First-principles data

Within MACE-MPA-0 (machine-learned potential), Li2PdO2 [Immm] (-2.25% uniaxial strain along [010]) is found to have a strain energy of 2.026 meV per atom and a uniaxial tensile stress (negative in compression) of -2.684 GPa.
Within MEAM (force field), α-magnesium metal (+3% biaxial (0001) strain at constant perpendicular cell length) is found to have a strain energy of 10.44 meV per atom and an average of the two in-plane principal stresses (tension taken as positive) of 2.217 GPa.
Within optB88-vdW, rocksalt strontium selenide ((001) in-plane biaxial strain of -1.5%) is found to have a strain energy of 5.192 meV per atom and an average of the two in-plane principal stresses (tension taken as positive) of -1.880 GPa.
Within PBE+D3(BJ), aluminum ((110) in-plane biaxial strain of +1%) (remark: doubtful: the k-mesh, or the interpolation on it, may be too coarse) is found to have a strain energy of 1.424 meV per atom and an average of the two in-plane principal stresses (tension taken as positive) of 1.730 GPa.
Within PET-OMat-S (machine-learned potential), AlBN2 [P3m1] (-1.5% uniaxial strain parallel to [1-100]) is found to have a strain energy of 2.041 meV per atom and a uniaxial tensile stress (negative in compression) of -5.247 GPa.
B2PSb [R3m] (+3% uniaxial deformation along [0001], cell otherwise fixed) was studied in DFT (PBEsol), where its strain energy equals 12.36 meV per atom and its uniaxial tensile stress (negative in compression) equals 8.819 GPa.
Within PET-OMat-S (machine-learned potential), antifluorite lithia (+2.25% shear deformation between [001] and [110]) is found to have a strain energy of 0.753 meV per atom and a τ_shear of 1.323 GPa.
Within PW91, antifluorite sodium sulphide ((110) in-plane biaxial strain of -1.5%) is found to have a strain energy of 2.470 meV per atom and an average of the two in-plane principal stresses (tension taken as positive) of -0.912 GPa.